Computed values

hexagonal lanthanum manganese gallium sulfide La3MnGaS7 (P6_3)
functional: SevenNet-0 (machine-learned potential)
remark: not the ground state
enthalpy of formation: -1.6 eV/atom

monoclinic intermetallic Ir3Rh5Sn4 (Pm)
functional: PET-MAD-S 1.6 (machine-learned potential)
enthalpy of formation: -0.2 eV/atom

Ba2Sr2PbTe5 (Amm2)
functional: GGA-PBEsol
enthalpy of formation: -1.4 eV/atom

tetragonal CaMgAgInSe4 (I-4)
functional: PBEsol+D3
remark: doubtful: it includes the strain energy of another functional's geometry
enthalpy of formation: -0.9 eV/atom

rhombohedral In5N3P2 (R3m)
functional: HSE06
remark: doubtful: it includes the strain energy of another functional's geometry
enthalpy of formation: 0.1 eV/atom

monoclinic intermetallic Nb4Pd9Pt3 (Cm)
functional: GGA-PBEsol
enthalpy of formation: -0.6 eV/atom

triclinic PdSeICl (P-1)
functional: SCAN+rVV10
remark: doubtful: it includes the strain energy of another functional's geometry
enthalpy of formation: -0.5 eV/atom

cubic SrIn2O4 (strontium indate) (Fd-3m)
functional: SOGGA11
enthalpy of formation: -1.6 eV/atom

orthorhombic intermetallic Fe3Co2Ni7 (Pmmm)
functional: GGA-PBEsol
enthalpy of formation: -0.1 eV/atom

monoclinic La2BiSn3O6Br3 (Cm)
functional: HSE06
enthalpy of formation: -2.0 eV/atom

monoclinic intermetallic Li3Ag8 (C2/m)
functional: OFR2
remark: doubtful: it includes the strain energy of another functional's geometry
enthalpy of formation: -0.1 eV/atom

rhombohedral BiScO3 (bismuth scandate) (R3c)
functional: GGA-PBEsol
enthalpy of formation: -2.5 eV/atom

monoclinic CsVP2S7 (C2)
functional: r²SCAN
enthalpy of formation: -0.8 eV/atom

Pd5AgZn4 (P4/mmm)
functional: GGA-PBEsol
enthalpy of formation: -0.5 eV/atom

tetragonal intermetallic WRhPtNi (I-4m2)
functional: HSE06
remark: doubtful: it includes the strain energy of another functional's geometry
enthalpy of formation: -0.3 eV/atom

orthorhombic magnesium cadmium mercury sulfide MgCdHgS3 (Imm2)
functional: r²SCAN
enthalpy of formation: -0.9 eV/atom

rhombohedral KInSbH (R3m)
functional: PET-OMat-S+D3(BJ) (machine-learned potential)
enthalpy of formation: -0.3 eV/atom

tetragonal intermetallic TiVZn4 (P4/mmm)
functional: r²SCAN
enthalpy of formation: -0.1 eV/atom

double perovskite La2NiPtO6
functional: r²SCAN
enthalpy of formation: -2.4 eV/atom

monoclinic intermetallic V3Rh2Pt3 (Pm)
functional: r²SCAN
enthalpy of formation: -0.5 eV/atom

orthorhombic intermetallic HfZr2Ti3Sn3 (Amm2)
functional: LDA
remark: doubtful: it includes the strain energy of another functional's geometry
enthalpy of formation: -0.5 eV/atom

Sc3CP (Cmcm)
functional: optPBE-vdW
remark: doubtful: it includes the strain energy of another functional's geometry
enthalpy of formation: -1.0 eV/atom

rhombohedral yttrium bismuth telluride Y2BiTe (R-3m)
functional: r²SCAN
enthalpy of formation: -1.4 eV/atom

trigonal SrBiAsS6 (P312)
functional: GGA-PBEsol
enthalpy of formation: -0.3 eV/atom

tetragonal yttrium silicide Y3Si2 (P4/mbm)
functional: PET-OMat-S (machine-learned potential)
enthalpy of formation: -0.7 eV/atom

Ta4TiC5 (Immm)
functional: GGA-PBEsol
enthalpy of formation: -0.8 eV/atom

monoclinic GeSi2 (P2_1/m)
functional: r2SCAN+rVV10
enthalpy of formation: 0.0 eV/atom

Sr2Cu2ZnO2S2 (I4/mmm)
functional: r2SCAN+D3(BJ)-ATM
enthalpy of formation: -1.7 eV/atom

monoclinic hafnium vanadium cobalt silicide HfV3Co4Si4 (Pm)
functional: SevenNet-0 (machine-learned potential)
enthalpy of formation: -0.7 eV/atom

Pt2Pd2Ni5 (C2/m)
functional: AM05
remark: doubtful: it includes the strain energy of another functional's geometry
enthalpy of formation: 0.0 eV/atom

ScZrCoZn (F-43m)
functional: MACE-MPA-0 (machine-learned potential)
enthalpy of formation: -0.3 eV/atom

orthorhombic molybdenum cobalt boride Mo2CoB2 (Immm)
functional: HSE06
remark: doubtful: it includes the strain energy of another functional's geometry
enthalpy of formation: -0.4 eV/atom